{"formula": "amorphous SiO2 with 4.1 OH/nm²", "case": "MoO2Cl2 adsorbed on a full inhibitor layer of trimethoxy(propyl)silane (bound by Si(nPr)(OMe)3 + H* → SiC5H13O2* + CH4O; 2.8 per nm²), less one molecule per cell,, 1.45 nm² cell, gas at 10 Pa", "xc": "transition-state theory on HSE06-D3(BJ)//r2SCAN+rVV10", "remark": "not checked against measurements; one patch of a glass that a learned potential made; the slab has a lower form; with estimated vibrations", "log10 θeq of the intact molecule at 400 °C, neglecting reactions": -6.8}